First-principles data

PBEsol + harmonic transition-state theory on rescaled r2SCAN geometries and vibrations run on Al3Sc [#221], interstitial phosphorus (P(i)) diffusion, p(P2) = 1 bar, dilute-solution approximation, compound formation neglected (remark: not checked against measurements) finished: base-10 logarithm of the permeability in atoms per meter per second at 400 °C = -0.2
RPBE + harmonic transition-state theory on rescaled r2SCAN geometries and vibrations run on NiAl [#221], interstitial iodine (I(i)) diffusion, lowest-energy state has I occupying an Al site with that Al displaced, partial pressures of HI and H2 both 1 bar, assuming dilute solution and no compound (remark: not checked against measurements; the lowest interstitial has a host atom off its site, which may take a high barrier to reach; the small cell strains the interstitial, raising its energy; the small cell strains the saddle, raising its energy; one saddle of the network is mostly a move of host atoms, with an assumed prefactor; reaching this path from the most stable site may cost more) finished: base-10 logarithm of the permeability in atoms per meter per second at 100 °C = -114.6, base-10 logarithm of the permeability in atoms per meter per second at 400 °C = -55.8, base-10 logarithm of the permeability in atoms per meter per second at 800 °C = -28.6
PBEsol + harmonic transition-state theory on rescaled r2SCAN geometries and vibrations run on WN [#221], interstitial oxygen (O(i)) diffusion, ground state O on a N site with the N atom pushed out, 1 bar O2, dilute limit, no compound formation (remark: not checked against measurements; the lowest interstitial has a host atom off its site, which may take a high barrier to reach; in the undisturbed crystal it would dissolve less, bind to vacancies much more strongly and perhaps move faster; one hop wasn't confirmed by a DFT saddle, so a barrier may be higher; a lower path may have been missed; reaching this path from the most stable site may cost more; beyond the dilute limit, so only a formal value) finished: base-10 logarithm of the permeability in atoms per meter per second at 100 °C = -31.4, base-10 logarithm of the permeability in atoms per meter per second at 400 °C = -9.5, base-10 logarithm of the permeability in atoms per meter per second at 800 °C = 0.7
r2SCAN+rVV10 + harmonic transition-state theory on rescaled r2SCAN geometries and vibrations run on ZrSi2 [#63], interstitial argon (Ar(i)) diffusion, kick-out ground state (Ar replacing Si), along [100], the fastest direction, Ar partial pressure 1 bar, assuming infinite dilution and no compound (remark: not checked against measurements; the small cell strains the saddle, raising its energy; one saddle of the network is mostly a move of host atoms, with an assumed prefactor; reaching this path from the most stable site may cost more) finished: base-10 logarithm of the permeability in atoms per meter per second at 100 °C = -105.6, base-10 logarithm of the permeability in atoms per meter per second at 400 °C = -51.8, base-10 logarithm of the permeability in atoms per meter per second at 800 °C = -26.9
r2SCAN + harmonic transition-state theory run on W [#229], interstitial argon (Ar(i)) diffusion, Ar partial pressure 1 bar, ideal dilute solution model, compounds not considered (remark: not checked against measurements; the small cell strains the interstitial, raising its energy; the small cell strains the saddle, raising its energy) finished: base-10 logarithm of the permeability in atoms per meter per second at 100 °C = -197.8, base-10 logarithm of the permeability in atoms per meter per second at 400 °C = -103.0, base-10 logarithm of the permeability in atoms per meter per second at 800 °C = -59.0
RPBE + harmonic transition-state theory on rescaled r2SCAN geometries and vibrations run on TaC [#225], interstitial argon (Ar(i)) diffusion, Ar on the C sublattice in equilibrium, displaced C ejected, ambient 1 bar of Ar, dilute-limit, compound formation neglected (remark: not checked against measurements; the small cell strains the interstitial, raising its energy; the small cell strains the saddle, raising its energy; a lower path may have been missed) finished: base-10 logarithm of the permeability in atoms per meter per second at 100 °C = -224.5, base-10 logarithm of the permeability in atoms per meter per second at 400 °C = -117.7, base-10 logarithm of the permeability in atoms per meter per second at 800 °C = -68.1
PBEsol + harmonic transition-state theory on rescaled r2SCAN geometries and vibrations run on ZrN [Fm-3m], O migration by the interstitial mechanism, under 1 bar of O2, as if the solution stayed dilute and no compound formed (remark: not checked against measurements) finished: base-10 logarithm of the permeability in atoms per meter per second at 400 °C = 2.5, base-10 logarithm of the permeability in atoms per meter per second at 800 °C = 8.4
PBEsol + harmonic transition-state theory on rescaled r2SCAN geometries and vibrations run on Ta5N6 [P63/mcm], C migration by the interstitial mechanism, at rest C takes a site of N and pushes that atom out, in the fastest direction, within the (001) plane, under 1 bar each of CH4 and H2, as if the solution stayed dilute and no compound formed (remark: not checked against measurements; the real crystal is probably full of vacancies, unlike this ideal one) finished: base-10 logarithm of the permeability in atoms per meter per second at 100 °C = -81.9, base-10 logarithm of the permeability in atoms per meter per second at 400 °C = -32.7, base-10 logarithm of the permeability in atoms per meter per second at 800 °C = -9.7
r2SCAN+rVV10 + harmonic transition-state theory on rescaled r2SCAN geometries and vibrations run on PtAl2 [#225], interstitial carbon (C(i)) diffusion, lowest-energy state has C occupying a Pt site with that Pt displaced, partial pressures of CH4 and H2 both 1 bar, assuming dilute solution and no compound (remark: not checked against measurements; the lowest interstitial has a host atom off its site, which may take a high barrier to reach; in the undisturbed crystal it would dissolve less, bind to vacancies more strongly and perhaps move faster) finished: base-10 logarithm of the permeability in atoms per meter per second at 100 °C = -34.1, base-10 logarithm of the permeability in atoms per meter per second at 400 °C = -6.3, base-10 logarithm of the permeability in atoms per meter per second at 800 °C = 6.9
r2SCAN + harmonic transition-state theory run on MoSi2 [I4/mmm], H migration by the interstitial mechanism, no tunneling, in the fastest direction, within the (001) plane, under 1 bar of H2, as if the solution stayed dilute and no compound formed (remark: not checked against measurements) finished: base-10 logarithm of the permeability in atoms per meter per second at 100 °C = -2.8, base-10 logarithm of the permeability in atoms per meter per second at 400 °C = 7.1, base-10 logarithm of the permeability in atoms per meter per second at 800 °C = 11.7
r2SCAN+rVV10 + harmonic transition-state theory on rescaled r2SCAN geometries and vibrations run on CoSi [#198], interstitial bromine (Br(i)) diffusion, path through substitutional Br formed by Co kick-out, 1 bar Br2 atmosphere, ideal dilute behaviour assumed, compound formation excluded (remark: not checked against measurements; the small cell strains the interstitial, raising its energy; the small cell strains the saddle, raising its energy; one saddle of the network is mostly a move of host atoms, with an assumed prefactor; an unconverged hop may be higher) finished: base-10 logarithm of the permeability in atoms per meter per second at 100 °C = -146.3, base-10 logarithm of the permeability in atoms per meter per second at 400 °C = -73.6, base-10 logarithm of the permeability in atoms per meter per second at 800 °C = -39.9
PBEsol + harmonic transition-state theory on rescaled r2SCAN geometries and vibrations run on Re [#194], interstitial carbon (C(i)) diffusion, fast-diffusion direction, which lies in the (001) plane, CH4/H2 atmosphere at 1 bar per gas, dilute-limit model excluding compound formation (remark: the same calculation in r2SCAN missed its lab check on diffusivities; beyond the dilute limit, so only a formal value) finished: base-10 logarithm of the permeability in atoms per meter per second at 800 °C = 10.9